Calculated properties

| formula | system | theory | remark | ν̃_harm [cm⁻¹] |
|---|---|---|---|---|
| hydroxylated α-cristobalite SiO2(101) (single silanols, 4.9 OH/nm²) | band of the Hf-Cl stretch of Cl bonded to Hf (one mode per cell) at the reacting site after the step B-O-H* + HfCl4 → B-O-HfCl3* + HCl (earlier: BCl3 binds at O-H and loses Cl as HCl, then H2O replaces the grafted group's Cl with OH, releasing HCl (twice)), 1.6 nm² per periodic cell | rev-vdW-DF2 | such values missed their lab check in r2SCAN+rVV10; the product may have lower forms; less sure, as it couples to atoms that were held | 317 |